{"formula": "ordered Ga0.6Al0.4Sb", "sg": "Cm, #8", "case": "lead at the aluminum position (site 2 of 2), substituted fraction x = 1/6", "xc": "GGA-PBE", "remark": "doubtful", "substitution energy [eV]": 1.06}
{"formula": "Fe2GeS2Se", "sg": "Pc", "xc": "GGA-PBEsol", "lattice constant a [Å]": 5.713, "lattice constant b [Å]": 5.634, "lattice constant c [Å]": 5.729, "density [g/cm³]": 6.377, "mean distance to the nearest neighbour [Å]": 2.222, "β of the conventional cell [°]": 112.4}
{"formula": "ordered Mg2Si0.25Ge0.75", "sg": "Pm-3m, #221", "xc": "WC", "bulk modulus [GPa]": 56}
{"formula": "Ga6P3Sb2As", "sg": "C2, #5", "xc": "GGA-PBE", "volume [Å³ per atom]": 24.1}